HfO$_{2}$, Hf recoil, monoclinic baddeleyite structure, axes a < b < c, β = 99°, bonded to 7 O, 192-atom cell at 0 K, kicked along [0.39 -0.19 -1], 57° from pointing at a bonded neighbour, on a line that passes 1.2 Å from the O atom 3.5 Å ahead, one trajectory after a recoil of 42.8 eV by r2SCAN molecular dynamics (remark: may be off, as a trajectory didn't conserve energy well) => PKA displacement at t = 9.58 fs 0.64 Å, PKA displacement at t = 12.94 fs 0.86 Å, PKA displacement at t = 18.12 fs 1.19 Å, PKA displacement at t = 27.06 fs 1.74 Å, PKA displacement at t = 41.68 fs 2.52 Å, PKA displacement at t = 60.88 fs 3.18 Å
AlAs (space group F$\bar{4}$3m), Al recoil, bonded to 4 As, 144-atom cell at 0 K, kicked about 3° off [110], 38° from pointing at a bonded neighbour, on a line that passes 0.2 Å from the Al atom 4.0 Å ahead, one trajectory after a recoil of 11.9 eV by r2SCAN molecular dynamics => PKA displacement at t = 3.67 fs 0.34 Å, PKA displacement at t = 4.92 fs 0.45 Å, PKA displacement at t = 7.51 fs 0.67 Å, PKA displacement at t = 11.77 fs 1.00 Å, PKA displacement at t = 16.6 fs 1.31 Å, PKA displacement at t = 24.85 fs 1.79 Å
WSe$_{2}$, W recoil, 2H polytype, bonded to 6 Se, 150-atom cell at 0 K, at r2SCAN+rVV10's lattice, kicked along [-1 0.52 0.48 0.11], 36° from pointing at a bonded neighbour, on a line that passes 0.9 Å from the W atom 3.2 Å ahead, one trajectory after a recoil of 51.4 eV by r2SCAN molecular dynamics => PKA displacement at t = 9.07 fs 0.66 Å, PKA displacement at t = 12.32 fs 0.88 Å, PKA displacement at t = 19.32 fs 1.32 Å, PKA displacement at t = 27.46 fs 1.75 Å, PKA displacement at t = 43.53 fs 2.25 Å, PKA displacement at t = 62.25 fs 2.54 Å
BN (space group F-43m), recoiling B atom, bonded to 4 N, 184-atom cell at 0 K, kicked about 3° off [-1-1-1], 68° from pointing at a bonded neighbour, on a line that passes 0.2 Å from the N atom 4.7 Å ahead, one trajectory after a recoil of 61.6 eV by r2SCAN molecular dynamics => PKA displacement at t = 2.04 fs 0.67 Å, PKA displacement at t = 3.07 fs 0.99 Å, PKA displacement at t = 4.5 fs 1.43 Å, PKA displacement at t = 6.78 fs 2.07 Å, PKA displacement at t = 10.09 fs 2.95 Å, PKA displacement at t = 15 fs 3.94 Å
AlSb (space group F-43m), recoiling Al atom, bonded to 4 Sb, 144-atom cell at 0 K, kicked about 3° off [100], 53° from pointing at a bonded neighbour, on a line that passes 2.0 Å from the Sb atom 4.7 Å ahead, one trajectory after a recoil of 14.3 eV by r2SCAN molecular dynamics => PKA displacement at t = 3.35 fs 0.34 Å, PKA displacement at t = 5.62 fs 0.56 Å, PKA displacement at t = 7.97 fs 0.78 Å, PKA displacement at t = 11.68 fs 1.12 Å, PKA displacement at t = 17.02 fs 1.56 Å, PKA displacement at t = 24.03 fs 2.12 Å
InGaZnO4, recoiling O atom, layered, Ga/Zn-ordered structure, axes b < a < c, bonded to 2 Ga and 2 Zn, 182-atom cell at 0 K, kicked about 3° off [-100], 58° from pointing at a bonded neighbour, on a line that passes 0.5 Å from the Ga atom 3.9 Å ahead, one trajectory after a recoil of 24.8 eV by r2SCAN molecular dynamics (remark: may be off, as a trajectory didn't conserve energy well) => PKA displacement at t = 27.81 fs 2.72 Å, PKA displacement at t = 41.12 fs 2.60 Å, PKA displacement at t = 62.54 fs 3.66 Å, PKA displacement at t = 94.19 fs 4.27 Å, PKA displacement at t = 138.45 fs 4.13 Å, PKA displacement at t = 207.8 fs 3.89 Å
MoS2, recoiling Mo atom, 2H polytype, bonded to 6 S, 150-atom cell at 0 K, at r2SCAN+rVV10's lattice, kicked about 3° off the line of one of its bonds, away from that neighbour, 42° from pointing at a bonded neighbour, 47° from the c axis, on a line that passes 1.3 Å from the S atom 3.8 Å ahead, one trajectory after a recoil of 27.1 eV by r2SCAN molecular dynamics => PKA displacement at t = 5.93 fs 0.43 Å, PKA displacement at t = 9.17 fs 0.65 Å, PKA displacement at t = 14.51 fs 0.98 Å, PKA displacement at t = 20.7 fs 1.31 Å, PKA displacement at t = 29.83 fs 1.73 Å, PKA displacement at t = 45.23 fs 2.32 Å
ordered In$_{0.5}$Ga$_{0.5}$As, Ga recoil, CuAu-ordered zinc blende structure, bonded to 4 As, 144-atom cell at 0 K, kicked along [0.79 -1 -0.08], 30° from pointing at a bonded neighbour, on a line that passes 0.6 Å from the Ga atom 4.1 Å ahead, one trajectory after a recoil of 13.1 eV by r2SCAN molecular dynamics => PKA displacement at t = 59.08 fs 2.32 Å, PKA displacement at t = 89.02 fs 2.98 Å, PKA displacement at t = 128.94 fs 3.43 Å, PKA displacement at t = 196.44 fs 3.91 Å, PKA displacement at t = 293.42 fs 4.29 Å, PKA displacement at t = 435.81 fs 3.69 Å